First-principles data

## OH-terminated amorphous SiO2 (4.1 OH nm⁻²), etch step (*O)3SiF + H2S(g) → (*O)2SiF(SH) + *OH (H2S breaking the Si-O back bond), fourfold-coordinated Si, initially 1.58 Å from F and 1.60/1.61/1.63 Å from its O neighbors, 1.63 Å bond dissociates, 1.45 nm² simulation cell
r2SCAN+rVV10 results
remark: not checked against measurements; one patch of a glass that a learned potential made; one site of one small amorphous model; the reference surface relaxed to a lower form; the surface is metastable, as it has a lower form
binding energy of the reactant to the surface (negative if bound): -0.43 eV
energy of the product state with respect to the non-interacting reactants: -0.37 eV

## transition state in the aqueous cleavage of the Ge-H bond of GeH(GeH3)2-H (a cluster model of germanium) by HF, no further explicit waters, etchant at 1 mol/L, direct path with no adduct; at this point: Ge-F forms, Ge-H breaks and H transfer
ωB97M-V/SMD//B3LYP-D4 results
Ge(central)–H(leaving) Wiberg index: 0.26
IAO net charge q(Ge) of the central atom: 0.46 e
IAO atomic charge on the departing H atom: 0.01 e
Wiberg bond index of the forming Ge–F bond: 0.13

## SnO2 (space group P42/mnm) with 2.08% of the Sn atoms replaced by Ta (5.7×10²⁰ cm⁻³), neutral dopants arranged periodically, fixed undoped r2SCAN cell, without spin-orbit interaction
LAK on r2SCAN geometries results
remark: not checked against measurements
Fermi velocity relative to that of the undoped band, corrected for supercell zone folding: 0.98
retained spectral weight (unfolded band, Fermi surface): 98 %
Ta band character at E_F: 0.3 %
projected weight of the undoped band on the atom to be replaced, at the Fermi surface: 1.2 %

## dissociation of adsorbed H2 into 2 H adatoms on Ru(0001) at a Cp coverage of 1.3 nm⁻², 1.59 nm² of surface per periodic cell
rev-vdW-DF2 results
remark: not checked against measurements
ΔE of reaction with adsorbates at infinite separation: -0.73 eV